Computed values

Task: estimate the r2SCAN+D4 result for Ba₄Mg₂AsO₅ (#1) (far pair) (remark: doubtful: it includes the strain energy of another functional's geometry).
Answer: interaction energy of the pair (negative for attraction) -3.170 eV